Computed values

Compound  Space group  System  Functional  Result
BiInMg14  P-6m2, hexagonal  silver substituting for magnesium (next to 1 Bi, 1 In and 10 Mg), 1 out of 42  HSE  substitution energy E_sub -0.28 eV
magnesium boron nitride (110)  P4/mmm, tetragonal  t_film = 6.5 Å  LDA  IP 4.19 eV
Lu2SnTe  I-42d  -  r²SCAN  enthalpy of formation -0.56 eV/atom
In2Ag2Au7  C2/m, monoclinic  -  r²SCAN+SOC  electronic density of states near the Fermi level (within about 0.4 eV) 0.301 states/eV per atom